Within r²SCAN, GaFe4Ti5 (P4/mmm) is found to have an electrons per atom (filled shells, Ga 4p) of 2.6 and a band centre from the Fermi level (filled shells, Ga 4p) of -3.11 eV.
Ti5AlPb2 (I4/mcm) was studied in r²SCAN, where its states at the Fermi level equals 0.80 per eV per atom.
Ni2LaSb2 (C2/m) was studied in r²SCAN, where its colour CIELAB (L*) equals 73, its colour CIELAB (a*) equals 2, its colour CIELAB (b*) equals 4 and its colour CIELAB (C*) equals 4.
Within r²SCAN, Y2HoSmN4 (P2/m) is found to have a volume of 14.9 Å³/atom.
GaYTe3 (Ama2) was studied in r2SCAN+rVV10, where its electron effective mass equals 0.30 m_e.
Cr4W2V3 (P-3m1) was studied in r²SCAN, where its volume equals 12.9 Å³/atom.
Within r2SCAN+rVV10, Bi2In (P21/m) is found to have an interband ε2 (0.5 eV) of 62, an interband ε2 (0.75 eV) of 47, an interband ε2 (1 eV) of 47, an interband ε2 (1.25 eV) of 47, an interband ε2 (1.5 eV) of 42 and an interband ε2 (2 eV) of 30.
AgFr2Br4 (I4/mmm) was studied in r2SCAN+rVV10, where its wavelength (dip in reflectance) equals 440 nm and its reflectance (dip in reflectance) equals 3 %.